First-principles data

Crystal & Space group & Functional & Calculated smallest direct gap [eV] \\
\hline
Al2TeSe & P-6m2 & HSE & 1.937 \\
defect chalcopyrite zinc thiogallate & I-4 & HSE06@PBE & 3.473 \\